Simulation summary

DFT (LDA) run on Ti2Si (P6_3/mmc) finished: energy difference ΔE with respect to the P-62m phase = 19.48 meV/atom
AM05 run on CaCuAl (I4/mmm) (remark: doubtful: it includes the strain energy of another functional's geometry) finished: energy difference ΔE with respect to the P-62m phase = 8.26 meV/atom